formula & symmetry & system & method & workfunction [eV] \\
\hline
BaPd$_3$Sn$_2$ & #183 & (0001) facet, top layer 2 Sn, then Ba & r2SCAN & 4.1 \\
Mg$_3$PdAu$_2$Ga$_3$ & #189 & (11-20) facet, top layer Ga, then 2 Mg & r2SCAN & 3.9 \\
filled skutterudite SrRu$_4$Sb$_{12}$ & - & (211) facet, top layer Sb, then Sb and SrRu$_2$ & r2SCAN & 4.2 \\
CuIrO$_4$ & #65 & (010) facet, top layer O, then CuIrO$_2$ & r2SCAN & 7.2 \\
SrNb$_8$O$_{14}$ & #55 & (110) facet, top layer Sr$_2$O$_2$, then Nb & r2SCAN & 3.1 \\
CoNiAl2 & P4/mmm & (100) surface, ending in half a plane of Al over CoNi & r2SCAN & 4.2 \\
Ti$_5$Al$_2$C$_3$ MAX phase & - & (0001) facet, top layer Al, then Ti and C & r2SCAN & 4.2 \\
Ta$_4$Nb$_3$ & #166 & (10-11) facet, top layer a half layer of Nb, then Nb and Ta & r2SCAN & 3.8 \\
Y$_2$Fe$_2$Si$_2$C & #12 & (100) facet, top layer a half layer of Y, then C & r2SCAN & 3.0 \\
Mg$_2$CrIr$_5$B$_2$ & #127 & (100) facet, top layer B, then Ir & r2SCAN & 5.0 \\
CaAgO$_2$ & #67 & (110) facet, top layer a half layer of CaAg, then 2 O & r2SCAN & 2.7 \\
La$_3$V$_2$N$_6$ & #139 & (001) facet, top layer N, then La & r2SCAN & 1.8 \\
Dy$_2$RuB$_6$ & #55 & (100) facet, top layer B, then B (out of DyB) and B & r2SCAN & 4.7 \\
Mg$_2$CoRh$_5$B$_2$ & #127 & (110) facet, top layer a half layer of Co, then MgRh$_2$ & r2SCAN & 4.4 \\
Ag$_3$VSe$_3$S & #160 & (02-21) facet, top layer 3 Ag, then Se & r²SCAN+rVV10 & 5.9 \\
CrTi3S6 & R-3 & (10-10) surface, ending in CrTi3S6 over CrTi3S6 & r2SCAN & 5.0 \\
Sc$_2$Co$_3$Ir & #166 & (10-11) facet, top layer a half layer of Co, then Sc & r2SCAN & 3.1 \\
Ti$_3$WIr$_2$ & #65 & (130) facet, top layer 2 Ti (out of 3 Ti), then WIr$_2$ & r2SCAN & 3.1 \\
LiSr$_2$Si$_3$ & #70 & (001) facet, top layer a half layer of Sr, then LiSi$_3$ & r2SCAN & 2.0 \\
C15 ZrFe$_2$ & #227 & (110) facet, top layer a half layer of Fe, then ZrFe & r2SCAN & 3.9 \\
Li13Sn5 & P-3m1 & (10-10) surface, ending in Li5Sn over Li4Sn2 & r2SCAN & 3.3 \\
Sc$_5$Co$_4$Ni & #123 & (001) facet, top layer Ni, then Sc & r2SCAN & 4.2 \\
Fe7Co & P4/mmm & (101) surface, ending in half a plane of Fe over 2 Fe and FeCo & r2SCAN & 3.9 \\
NdAuSb & P63/mmc & (10-10) surface, ending in 0.5 Nd (out of 2 Nd) over Au (out of AuSb), Sb (out of AuSb), 1.5 Nd (out of 2 Nd) and AuSb & r2SCAN & 2.9 \\